Computed values

Crystal  Case  Functional  Remark  IE (higher-E_vac face) [eV]  Ionisation potential referenced to the lower of the two faces' vacuum levels [eV]  Electron affinity (E_vac − EC), higher-E_vac face [eV]  Electron affinity of the surface with the lower vacuum level [eV]
a free-standing (010) film of 6 cation layers cut from monoclinic (P21/c) Hf0.5Zr0.5O2  Hf and Zr in alternate planes, with 2 × (O replaced by 2 F) on each face per 27 Å² cell  one-shot HSE06 on r2SCAN+rVV10 orbitals and geometries  not checked against measurements; the k-mesh can miss a band edge  9.85  9.02  4.23  3.40